At the PBEsol+DMFT level, MnRh6In5 (Cmmm) shows a largest lasting magnetic moment of any d shell in the paramagnetic regime of 4.141 μB and a largest instantaneous d-shell magnetic moment of 4.221 μB.

At the r2SCAN+SOC level, a neutral Al vacancy (site 1 of 2) in MgLa12Al3 (P4/mmm) (32-atom cell) shows a density of states within about 0.4 eV of the Fermi energy of 1.295 states/eV per atom.

According to r2SCAN meta-GGA, Fe substituting for Al in NbRu2Al (Fm-3m) (1 in 8) has a unit-cell parameter a of 6.155 angstrom, an average distance from the dopant site to its 8 nearest neighbors of 2.662 angstrom and a volume change per atom of -0.011 %.

According to r2SCAN meta-GGA, hexagonal scandium telluride Sc5Te3 (P6_3/mcm, No. 193) has a ΔEf of -0.9 eV per atom.

At the HSE03 level, the hexagonal Sr-Hg-Sn compound SrHgSn(11-20) surface (P6_3mc, No. 186) (slab thickness = 4.9 Å) shows an electron affinity χ of 2.9 eV.

According to r2SCAN meta-GGA, orthorhombic Ti-Ta-Nb-Co compound TiTaNbCo9 (Amm2, No. 38) has a unit-cell parameter a of 3.579 angstrom, a unit cell dimension b of 5.066 angstrom and a lattice parameter c of 15.20 angstrom.

According to DFT (PBEsol), triclinic Mg-Sn-In compound Mg19Sn2In3 (P1, No. 1) (middle dopant pair) has a density of states within about 0.4 eV of the Fermi energy of 0.437 states/eV per atom.

According to HSE06 hybrid DFT, Y substituting for Sr (next to 2 Mg and 5 Zn) in Sr4MgZn3 (Pmm2) (1 in 16) has a density of states within about 0.4 eV of the Fermi energy of 0.739 states/eV per atom.